DFT results

r²SCAN predicts that Gd₂W₄O₁₅ (space group #14) has an incompressibility of 48 GPa. r²SCAN gives V₅Ga₂C₃ (space group #166) an incompressibility of 204 GPa. Boltzmann equation in PET-OMat, on a structure that the potential relaxed and DFT didn't predicts that Ag4Ni2TeO7 (space group C2) (temperature: 300) has a fractional contribution of the wave-like channel to κph at T = 300 K from the BTE using a machine-learning potential (MLP) of 18.33 %, a 4-phonon scattering normalised by total scattering for heat-transporting modes at 300 K (phonon Boltzmann equation, MLFF) of 10.5 %, a phonon mean free path at 50% cumulative lattice thermal conductivity at 300 K (BTE, machine-learning potential) of 4.0 nm, a κ_lat (a axis, 300 K, MLIP-BTE) of 2.12 W m⁻¹ K⁻¹, a BTE-calculated LTC along the b axis at 300 K using a machine-learning force field (MLFF) of 2.20 W m⁻¹ K⁻¹ and a c-axis κ_lat at 300 K from Boltzmann transport with a machine-learned force field of 0.60 W m⁻¹ K⁻¹. r²SCAN gives AlGe₂P (space group #25) a G of 53 GPa and a Young's modulus of 131 GPa.